Simulation summary

According to LAK + Boltzmann transport with a constant mean free path, rhombohedral Y2Rh3Ge (R-3m) (r2SCAN-optimized geometry) (remark: the same calculation in r2SCAN missed its lab check; so anisotropic that a polycrystal's value can lie far from the mean) has an ordinary RH at 295 K (H ∥ a, low-field limit, negative if electron-like) of -1.52 ×10⁻¹⁰ m³/C, an ordinary Hall resistivity per unit field ρH/B at 295 K for weak B along c (negative for electron-like conduction) of 3.25 ×10⁻¹⁰ m³/C and a 295 K ordinary Hall coeff. (low field, avg. over directions, − for electrons, + for holes) of 0.073 ×10⁻¹⁰ m³/C.
At the r²SCAN+rVV10 level, (La, Na) co-doped Ruddlesden-Popper Sr3Ti2O7 (1 La and 1 Na on Sr sites per 2 formula units) (lowest-energy config. found, stress σ = 0, s.g. P1) (remark: not checked against measurements) shows a normalized projection of the VBM onto O atoms of 0.97 and a proportion of the conduction band edge derived from titanium states of 0.95.